Calculations on the (3 1 1) cubic SrF2 surface (space group Fm-3m) (10.6 Å film) with PW91 yield an ionisation energy of 6.99 eV. In experiments on SrF2 (Fm-3m), the ionisation energy is 10.96 eV (printed as work function, Fermi energy plus half the gap).
Calculations on Bi3SbSe3Te3 (space group Cm) with SCAN (remark: doubtful: the gap is so narrow that the bands may be crossed or inverted) yield a calculated min. direct gap of 0.116 eV.
Calculations on the (10-10) wurtzite ZnTe surface (space group P6_3mc) (3.7 Å film) with PBE+D4 yield an ionisation energy of 5.29 eV. In experiments on ZnTe (cubic), the ionisation energy is 5.76 eV (298 K, photoelectric threshold).
Calculations on the (010) surface of Ga2AlAs3 (space group Imm2) (18.1 Å film) with SevenNet-l3i5 (machine-learned potential) yield a γ_surf of 0.53 J m⁻².
With GGA-PBE, we obtain for a neutral Ge self-interstitial in Ca2Ge (calcium germanide) (space group I4/mmm) (under +1.5% of biaxial strain in the (001) plane, 24-atom cell) a displacement d_max of the most displaced host atom of 0.058 angstrom.
Calculations on the (1 0 0) face of Mg-Ag compound MgAg3 (space group I4/mmm) (4.1 Å film) with GGA-PBEsol yield a nearest-neighbor distance averaged over all atoms of 2.818 angstrom, a slab thickness d between the centres of the outermost atoms of 2.167 angstrom and a shortest interatomic distance d_min of 2.801 angstrom.
Calculations on the (1 0 0) Al3P2As surface (space group I-4m2) (9.9 Å film) with r²SCAN+D3(BJ) yield an ionisation energy of 5.80 eV.
Calculations on an atomically thin sheet of SnZrTeSSe2 with optB88-vdW (remark: doubtful) yield a WF of 5.61 eV.
Calculations on LaCI (space group C2/m) with PBE+D3(BJ) yield an average interlayer spacing of 10.69 angstrom.
Calculations on Cu at the Au position (next to 6 In and 3 La) in La-Au-In compound LaAuIn (space group P-62m) (1 in 9) with GGA-PBEsol yield a D(E) averaged from about 0.4 eV below to about 0.4 eV above E_F of 0.563 states/eV per atom.
Calculations on a neutral Hf-on-Ti antisite in Ti2HfCN2 (space group I4/mmm) (30-atom cell, from the pure elements) with SCAN (remark: doubtful: it includes the strain energy of another functional's geometry) yield a formation enthalpy of -0.38 eV.
Calculations on a neutral Ca interstitial in BaSrCa8 (space group P4/m) (30-atom cell) with PBE+D3(BJ) yield a D(E) averaged from about 0.4 eV below to about 0.4 eV above E_F of 1.195 states/eV per atom.
Calculations on an atomically thin sheet of Li2TeO3 (space group C2/c) (1 layer) with PBE+D3 yield a CBM depth below vacuum of 1.50 eV.
Calculations on a sheet of NbSnSe2Te2 (space group P2/m) (1 layer) with rev-vdW-DF2 yield a WF of 5.37 eV.
With r²SCAN+D3(BJ), we obtain for Ga2TeSe (space group P6_3mc) a volume of 27.5 Å^3/atom.
Calculations on a neutral Si-site vacancy (4-fold site) in SiC (space group C2/m) (48-atom cell, Si-rich) with WC (remark: doubtful: it includes the strain energy of another functional's geometry) yield a formation enthalpy of 2.40 eV.